dielectric-dependent PBE0 gives amorphous La0.9B0.1O1.5 on 4H-SiC (remark: a learned potential made the glass) a theoretical insulator gap of 5.140 eV.

r2SCAN with hybrid band edges gives GaN covered by Hf₀.₈Sr₀.₂O₁.₈ (remark: a learned potential made the glass) a hole barrier of 1.162 eV.